| compound | space group | case | theory | remark | result |
|---|---|---|---|---|---|
| (101) GaNiY surface | Pnma | - | RPBE | - | ΔE_CO* (RPBE) -1.81 eV |
| LaAlSi | I41md | (001) surface | RPBE | - | ΔE_CO* (RPBE) -1.26 eV |
| (001) TaTiN surface | P4/nmm | - | RPBE | - | ΔE_CO* (RPBE) -0.45 eV |
| AlNbHf2 | Cmcm | - | RPBE | −2.72 eV on another face | ΔE_CO* (RPBE) -2.253 eV |
| IrAl3 | P63/mmc | (0001) surface, slab: large | RPBE | - | ΔE_CO* (RPBE) -0.68 eV |
| (10-10) CuZr5Sb3 surface | P6_3/mcm | - | RPBE | - | ΔE_CO* (RPBE) -1.928 eV |
| (100) PtBiSe surface | P2_13 | - | RPBE | - | ΔE_CO* (RPBE) -0.61 eV; ΔE_COOH* (RPBE) -0.41 eV; DFT-RPBE adsorption energy of CO relative to that of COOH -0.20 eV |
| (001) AlCuZr4 surface | P4/mmm | - | RPBE | - | ΔE_CO* (RPBE) -3.47 eV |